- Q³ α-cristobalite SiO2(101) surface (4.9 SiOH nm⁻²), band of the O-H stretch of hydrogen-bonded OH bonded to Si (one mode per cell) at the reacting site after the step O-H* + Ir(EtCp)(cod) → O-Ir(cod)* + EtCpH (cod = 1,5-cyclooctadiene), simulation cell of 1.6 nm²: r²SCAN+rVV10 (remark: not checked against measurements; the product may have lower forms) out-of-plane IR intensity per cell 27 km/mol